Al3As2Sb (space group I-4m2), neutral As vacancy, 54-atom cell, from the pure elements by revTPSS (remark: doubtful: it includes the strain energy of another functional's geometry) => formation enthalpy 3.86 eV